Ti5In2Sn (space group I4/mmm)
functional: optB88-vdW
density of states within about 0.2 eV of the Fermi energy: 1.076 states/eV per atom

AlB2 (space group P6/mmm), +3% uniaxial strain along [11-20]
functional: r²SCAN+rVV10
density of states within about 0.2 eV of the Fermi energy: 0.116 states/eV per atom
strain energy: 13.55 meV/atom
uniaxial tensile stress (negative in compression): 16.52 GPa

Nb₄RhCu (space group #65)
functional: r²SCAN+rVV10
density of states within about 0.2 eV of the Fermi energy: 0.946 states/eV per atom

V2CS (space group P63/mmc)
functional: hybrid DFT (HSE06)
density of states within about 0.2 eV of the Fermi energy: 0.151 states/eV per atom
Hill-averaged shear modulus GH: 84.71 GPa
Hill-averaged Young's modulus: 224.6 GPa
C11: 307.5 GPa
C12: 222.1 GPa
C13: 123.4 GPa

ordered W₀.₆Mo₀.₄N (space group #8), biaxial ε∥ = -1%, (001) plane
functional: DFT (LDA)
density of states within about 0.2 eV of the Fermi energy: 0.521 states/eV per atom

Ni₂AuIn (space group #216)
functional: DFT (r2SCAN)
density of states within about 0.2 eV of the Fermi energy: 0.619 states/eV per atom
mean magnitude of the group velocity on the Fermi surface: 5.620 10⁵ m/s

Co₂AlGa₂ (space group #164), with the lattice vectors of Co₂AlSi₂
functional: MS0
density of states within about 0.2 eV of the Fermi energy: 0.696 states/eV per atom

CaFeNiSi₂ (space group #119), biaxial ε∥ = -1%, (001) plane
functional: r²SCAN-L
remark: doubtful: the average over energy may be far from the value at the Fermi level itself, and can even change the other way
density of states within about 0.2 eV of the Fermi energy: 0.423 states/eV per atom

Ti₂ZrSe₂Te₄ (space group #156), biaxial ε∥ = -1.6%, (0001) plane
functional: r²SCAN+SOC
density of states within about 0.2 eV of the Fermi energy: 0.471 states/eV per atom

Fe3Mn2Ni (space group C2/m), at 9 GPa
functional: AM05
density of states within about 0.2 eV of the Fermi energy: 1.095 states/eV per atom
spin polarization near EF: 2.68 %
maximum spin magnetic moment on a single atom: 0.756 μB

TiVAs (space group #189), with the lattice vectors of TiCrAs
functional: MS-B86bl
density of states within about 0.2 eV of the Fermi energy: 0.435 states/eV per atom
spin polarization near EF: -37.81 %
maximum spin magnetic moment on a single atom: 1.271 μB

ScFe2AlO6 (space group P4/mmm)
functional: optPBE-vdW
density of states within about 0.2 eV of the Fermi energy: 0.494 states/eV per atom
spin polarization near EF: -36.80 %
maximum spin magnetic moment on a single atom: 2.305 μB

CoRu₂Sb (space group #225), biaxial ε∥ = +2%, (111) plane
functional: r²SCAN+rVV10
density of states within about 0.2 eV of the Fermi energy: 0.878 states/eV per atom
mean magnitude of the group velocity on the Fermi surface: 2.628 10⁵ m/s
spin polarization near EF: -17.89 %
maximum spin magnetic moment on a single atom: 2.000 μB
local orbital moment on the most magnetic species: 0.100 μB
strain energy: 14.39 meV/atom

CuPdN2 (space group I-42d)
functional: MVS
density of states within about 0.2 eV of the Fermi energy: 0.645 states/eV per atom

W₃Si₂ (space group #127), biaxial ε∥ = +2%, (001) plane
functional: vdW-DF-cx
density of states within about 0.2 eV of the Fermi energy: 0.525 states/eV per atom

Zn3CuO (space group Pm-3m), on the lattice of Ni3CuO
functional: hybrid DFT (HSE06)
density of states within about 0.2 eV of the Fermi energy: 0.129 states/eV per atom

RuIrO4 (space group Cmmm), +3% uniaxial strain along [010]
functional: optB88-vdW
density of states within about 0.2 eV of the Fermi energy: 0.505 states/eV per atom
strain energy: 12.13 meV/atom
uniaxial tensile stress (negative in compression): 11.65 GPa

InLaPd₂ (space group #166)
functional: SCAN
density of states within about 0.2 eV of the Fermi energy: 0.503 states/eV per atom
mean magnitude of the group velocity on the Fermi surface: 6.137 10⁵ m/s

TiNb₂Ga₃ (space group #65), with the lattice vectors of TiV₂Ga₃
functional: WC
density of states within about 0.2 eV of the Fermi energy: 0.355 states/eV per atom

Ta₈Sn (space group #139)
functional: r²SCAN+rVV10
density of states within about 0.2 eV of the Fermi energy: 0.953 states/eV per atom

ZrCoGa₅ (space group #123)
functional: optB88-vdW
density of states within about 0.2 eV of the Fermi energy: 0.383 states/eV per atom

V₈Hg (space group #139)
functional: DFT (r2SCAN)
density of states within about 0.2 eV of the Fermi energy: 1.115 states/eV per atom

Cr2B (space group I4/mcm), +2% biaxial strain in the (001) plane
functional: WC
density of states within about 0.2 eV of the Fermi energy: 0.955 states/eV per atom

Hf₂RhHg₃ (space group #99)
functional: DFT (r2SCAN)
density of states within about 0.2 eV of the Fermi energy: 0.514 states/eV per atom

Fe₂CoAl₂Ga₂ (space group #69), biaxial ε∥ = -4.5%, (001) plane
functional: LAK
density of states within about 0.2 eV of the Fermi energy: 0.351 states/eV per atom

FeNb2Ga2 (space group P4/mbm)
functional: r²SCAN+SOC
density of states within about 0.2 eV of the Fermi energy: 0.445 states/eV per atom
maximum spin magnetic moment on a single atom: 2.856 μB
maximum absolute local orbital moment: 0.083 μB

URu₂Si₂ (space group #139)
functional: PBEsol+U+SOC
remark: not the ground state
density of states within about 0.2 eV of the Fermi energy: 1.135 states/eV per atom
maximum spin magnetic moment on a single atom: 1.290 μB
maximum absolute local orbital moment: 2.008 μB
experimental value: ordered moment 0.03 μB (CeCu2Si2 type, for U)

Ta₂Mn₃Al (space group #123), biaxial ε∥ = -3.6%, (110) plane
functional: rMS-RPBEl
density of states within about 0.2 eV of the Fermi energy: 0.606 states/eV per atom
spin polarization near EF: -68.63 %
maximum spin magnetic moment on a single atom: 0.955 μB
strain energy: 52.52 meV/atom
average in-plane normal stress (+ tensile, − compressive): -17.90 GPa

Zr₂Au₄Cd₃ (space group #164)
functional: DFT-PBEsol
density of states within about 0.2 eV of the Fermi energy: 0.432 states/eV per atom
Hill-averaged shear modulus GH: 32.69 GPa
Hill-averaged Young's modulus: 90.42 GPa
C11: 208.3 GPa
C12: 108.3 GPa
C13: 83.56 GPa

Ni₂AgCuAl₆ (space group #156), sheared by +1.5% between the [0001] and [11-20] axes
functional: DFT-PBEsol
density of states within about 0.2 eV of the Fermi energy: 0.207 states/eV per atom
strain energy: 0.747 meV/atom
τ_shear: 1.121 GPa

TiMoReS₆ (space group #156), 1 GPa
functional: r²SCAN+rVV10
density of states within about 0.2 eV of the Fermi energy: 0.328 states/eV per atom
spin polarization near EF: 50.11 %
maximum spin magnetic moment on a single atom: 0.477 μB

RhCo₃Ni₂ (space group #38)
functional: DFT (r2SCAN)
density of states within about 0.2 eV of the Fermi energy: 0.823 states/eV per atom
spin polarization near EF: -64.22 %
Hill-averaged shear modulus GH: 94.31 GPa
Hill-averaged Young's modulus: 248.5 GPa
maximum spin magnetic moment on a single atom: 2.037 μB
Poisson's ratio (Voigt–Reuss–Hill average): 0.318